According to r2SCAN, antipolar Pbca ZrO2 co-doped with 12.5% Y and 6.25% Ti on the cation sublattice and charge-compensated by 3.12% vacancies on the O sublattice (zero stress, one Zr26Y4Ti2O62 special quasirandom structure (SQS)) (remark: not checked against measurements; the polar phase is strongly distorted) has an energy relative to the polar o-phase (Pca2_1) of -2.5 meV per formula unit.

At the r2SCAN+rVV10 level, a shorted capacitor of tetragonal (P4mm) PbTiO3 (001) between Pt(001) electrodes (16 cation planes thick, ending in TiO2 below and PbO above, fcc Pt strained to fit the film, abrupt single-domain model, polarized away from the top interface, planes counted from the interface that the polarization points away from) (remark: not checked against measurements) shows an average atoms-in-molecules (AIM) charge per cation in cation layer 7 of 1.43 e, an average atoms-in-molecules (AIM) charge per cation in cation layer 8 of 2.30 e, an average atoms-in-molecules (AIM) charge per cation in cation layer 9 of 1.43 e, an average atoms-in-molecules (AIM) charge per cation in cation layer 10 of 2.30 e, an average atoms-in-molecules (AIM) charge per cation in cation layer 11 of 1.43 e and an average atoms-in-molecules (AIM) charge per cation in cation layer 12 of 2.30 e.